Simulation summary

compound & space group & functional & remark & heat of formation [eV per atom] \\
\hline
NaLiCdSiS2Se2 & P1 & r²SCAN & - & -1.0 \\
GeO6SeSr & P312 & GGA-PBEsol & - & -1.7 \\
A15 Nb3Pt & - & HSE & doubtful: it includes the strain energy of another functional's geometry & -0.5 \\
HfO6ScTa & P42nm & r²SCAN & - & -3.6 \\
Au2CuAl & Cmmm & GGA-PBEsol & doubtful: it relaxed to a cell whose proportions differ from the given one's by over 8% & -0.3 \\
Ti2Au2CuZnAl2 & P-4m2 & PET-MAD-S 1.6 (machine-learned potential) & - & -0.3 \\
CoNiPt2 & C2/m & HSE & - & -0.4 \\
Zr2SbS & R3m & OFR2 & - & -1.2 \\
As2Ga2InSb & Cm & LDA & - & -0.2 \\
MoNbSi4 & P4/mmm & SevenNet-0 (machine-learned potential) & - & -0.5 \\
Mg4ZnS3Se2 & R3m & r²SCAN+SOC & - & -1.5 \\
GeSi3Sn4 & R3m & HSE & - & 0.2 \\
Rh4SSc4Te3 & P-43m & r²SCAN+D3(BJ)-ATM & - & -1.2 \\
GeHg2P4Pb & I-4 & OFR2 & - & 0.1 \\
CGePb4Sn2 & R3m & HSE & - & 0.6 \\
C6Ti5V & P-3m1 & rVV10 & doubtful: it includes the strain energy of another functional's geometry & -0.8 \\